DFT results

tetragonal Ac2O2BrCl (P4mm, #99), substitutional S impurity at the Cl site (S_{Cl}), 1 in every 4 substituted / DFT (r2SCAN) / net spin magnetic moment per cell: 1 μB
monoclinic AsSbS3 (C2/m, #12), neutral Sb vacancy (V_{Sb}), 30-atom supercell / SCAN (remark: doubtful: the moment doesn't fit the electron count, so bands are partly filled on this k-mesh) / net spin magnetic moment per cell: 0.557 μB / largest atomic spin magnetic moment: 0.052 μB
Hf3ZrO8 (P-42m), Y substituting for Zr, 1 in 4 / DFT (PBEsol) (remark: doubtful: the moment doesn't fit the electron count, so bands are partly filled on this k-mesh) / net spin magnetic moment per cell: 0.779 μB / largest atomic spin magnetic moment: 0.029 μB
hexagonal Ga2SeS (P63mc, #186), substitutional Cl impurity at the S site (Cl_{S}), 12.5% Cl doping, -1.5% biaxial strain in the (0001) plane / PBE+D3(BJ) (remark: doubtful: the moment doesn't fit the electron count, so bands are partly filled on this k-mesh) / net spin magnetic moment per cell: 0.778 μB / largest atomic spin magnetic moment: 0.042 μB
α-NaAlO2 (R-3m, #166), substitutional Pb impurity at the Al site (Pb_{Al}), ε_biaxial = +1.2%, strain plane (0001) in the ordered-cell basis, doping level 1/7 / DFT (LDA) / net spin magnetic moment per cell: 0.926 μB / largest atomic spin magnetic moment: 0.438 μB
Al2O3 (R3m), neutral Al vacancy (5-fold site), 35-atom cell / DFT (LDA) / net spin magnetic moment per cell: 2.926 μB / largest atomic spin magnetic moment: 0.482 μB
trigonal Al6P5N (P31m, #157), neutral interstitial H (H_{i}), 36-atom supercell / PBE+D3(BJ) (remark: doubtful: the moment doesn't fit the electron count, so bands are partly filled on this k-mesh) / net spin magnetic moment per cell: 0.853 μB / largest atomic spin magnetic moment: 0.214 μB
monoclinic GeSi2O6 (C2, #5), substitutional N impurity at the O site (N_{O}) (site 2 of 3), doped with 4.17% nitrogen / DFT (LDA) / net spin magnetic moment per cell: 1 μB / largest atomic spin magnetic moment: 0.825 μB
orthorhombic perovskite RbNbO3, neutral Rb vacancy (V_{Rb}), 30-atom supercell / BLYP (remark: doubtful) / net spin magnetic moment per cell: 0.229 μB / largest atomic spin magnetic moment: 0.022 μB
hexagonal Li3P (P63/mmc, #194), substitutional Si impurity at the P site (Si_{P}), +2% biaxial strain in the (0001) plane, 1/18 doping / AM05 (remark: doubtful) / net spin magnetic moment per cell: 0.469 μB / largest atomic spin magnetic moment: 0.148 μB
monoclinic KLaTi2O6 (Cm, #8), neutral O vacancy (V_{O}) (site 2 of 4), 30-atom supercell / DFT (PBE) (remark: doubtful: the moment doesn't fit the electron count, so bands are partly filled on this k-mesh) / net spin magnetic moment per cell: 1.25 μB / largest atomic spin magnetic moment: 0.109 μB
rhombohedral Ga3AlO6 (R3, #146), substitutional N impurity at the O site (N_{O}) (site 1 of 2), doped with 16.7% nitrogen / DFT (PBE) / net spin magnetic moment per cell: 1 μB / largest atomic spin magnetic moment: 0.525 μB
MgH2O2, substitutional Li impurity at the Mg site (Li_{Mg}) in a sheet, 1 in every 7 substituted / DFT (PBEsol) / net spin magnetic moment per cell: 1 μB / largest atomic spin magnetic moment: 0.092 μB
zinc-blende GaP (F-43m), neutral P vacancy, 32-atom cell / DFT (PBE) (remark: doubtful) / net spin magnetic moment per cell: 0.322 μB / largest atomic spin magnetic moment: 0.053 μB
ordered Sc₀.₂₅In₀.₇₅N (Pm-3m, No. 221), Hg replacing Sc, 1/4 substitution / DFT (PBEsol) / net spin magnetic moment per cell: 1 μB / largest atomic spin magnetic moment: 0.101 μB
trigonal InGa3Te4 (P3m1, #156), substitutional As impurity at the Te site (As_{Te}) (site 1 of 4), doped with 25% arsenic / PBE+D3 (remark: doubtful) / net spin magnetic moment per cell: 0.101 μB / largest atomic spin magnetic moment: 0.059 μB
trigonal In2AlNP2 (P3m1, #156), neutral Al vacancy (V_{Al}), 24-atom supercell / DFT (PBEsol) (remark: doubtful) / net spin magnetic moment per cell: 0.012 μB / largest atomic spin magnetic moment: 0.001 μB
monoclinic Ga3Al4As4Sb3 (Cm, #8), substitutional Sn impurity at the Al site (Sn_{Al}) (site 3 of 4), 1 in every 12 substituted / DFT (PBE) (remark: doubtful) / net spin magnetic moment per cell: 0.250 μB / largest atomic spin magnetic moment: 0.044 μB
monoclinic BaS2 (C2/c, #15), substitutional As impurity at the S site (As_{S}), doped with 6.25% arsenic / DFT (PBE) (remark: doubtful) / net spin magnetic moment per cell: 1 μB
trigonal Si3Ge5 (P3m1, #156), substitutional P impurity at the Ge site (P_{Ge}) (site 3 of 5), doped with 5% phosphorus / DFT (PBEsol) (remark: doubtful) / net spin magnetic moment per cell: 0.295 μB / largest atomic spin magnetic moment: 0.012 μB
cubic In4P3Sb (P-43m, #215), neutral In vacancy (V_{In}), 32-atom supercell / PBE0 / net spin magnetic moment per cell: 1 μB / largest atomic spin magnetic moment: 0.060 μB
tetragonal Sr2Co2O5 (P4/mmm, #123), neutral Sr vacancy (V_{Sr}), 36-atom supercell / WC / net spin magnetic moment per cell: 23.13 μB / largest atomic spin magnetic moment: 2.350 μB
GaSe, substitutional As impurity at the Se site (As_{Se}) in a sheet, 1 in every 18 substituted / HSE06@PBE / net spin magnetic moment per cell: 1 μB / largest atomic spin magnetic moment: 0.150 μB
tetragonal ZrGeO4 (I41/a, #88), neutral Zr vacancy (V_{Zr}), 24-atom supercell / DFT (r2SCAN) (remark: doubtful) / net spin magnetic moment per cell: 4.001 μB / largest atomic spin magnetic moment: 0.660 μB
tetragonal BaSrHfTiO6 (I-4, #82), substitutional Sb impurity at the Ti site (Sb_{Ti}), 1 in every 4 substituted / DFT (PBEsol) (remark: doubtful: the moment doesn't fit the electron count, so bands are partly filled on this k-mesh) / net spin magnetic moment per cell: 0.554 μB / largest atomic spin magnetic moment: 0.213 μB
rhombohedral ZrGe3Si2N8 (R-3m, #166), neutral N vacancy (V_{N}) (next to 1 Si), 28-atom supercell / DFT (PBEsol) (remark: doubtful) / net spin magnetic moment per cell: 0.233 μB / largest atomic spin magnetic moment: 0.032 μB
monoclinic Cd5STe4 (Cm, #8), substitutional I impurity at the Te site (I_{Te}) (site 2 of 4), 1 in every 12 substituted / WC (remark: doubtful) / net spin magnetic moment per cell: 0.148 μB / largest atomic spin magnetic moment: 0.015 μB
GeCrTe3, neutral Te on the Cr site (Te_{Cr}) in a sheet, 30-atom supercell / DFT (LDA) / net spin magnetic moment per cell: 14 μB / largest atomic spin magnetic moment: 2.866 μB
CuPt-ordered Ga2PAs, neutral P vacancy (V_{P}), 28-atom supercell / MS2 / net spin magnetic moment per cell: 0.976 μB / largest atomic spin magnetic moment: 0.067 μB
monoclinic In2Al2P3As (Pm, #6), neutral Al vacancy (V_{Al}) (next to 1 As and 3 P), 32-atom supercell / DFT (PBEsol) (remark: doubtful: the moment doesn't fit the electron count, so bands are partly filled on this k-mesh) / net spin magnetic moment per cell: 0.613 μB / largest atomic spin magnetic moment: 0.040 μB
rhombohedral MgZnSe2 (R3m, #160), substitutional Ag impurity at the Zn site (Ag_{Zn}), 1 in every 7 substituted / DFT (PBE) (remark: doubtful) / net spin magnetic moment per cell: 0.344 μB / largest atomic spin magnetic moment: 0.047 μB
cubic Nb4Co4Sn3Pb (P-43m, #215), neutral Nb vacancy (V_{Nb}) (site 1 of 2), 24-atom supercell / PBE+rVV10L / net spin magnetic moment per cell: 0.928 μB / largest atomic spin magnetic moment: 0.246 μB